Computed values

Compound	Space group	System	Method	Result
ordered Sn0.25Si0.25Ge0.5 (10-10) surface	P-3m1	10.7 Å film, hydrogen-capped	r²SCAN+SOC	theoretical Eg (direct) 0.536 eV
Sn2GeSiO8	Imm2	-	HSEsol	theoretical Eg (direct) 3.708 eV; harmonic mean of the directional hole effective masses 1.346 m_e